| compound | symmetry | theory | me* [m0] |
|---|---|---|---|
| Br6Cs2Li2Pb | C2/m, No. 12 | r2SCAN+rVV10 | 0.75 |
| LuO(NO3) | Aem2 | r2SCAN+rVV10 | 3.00 |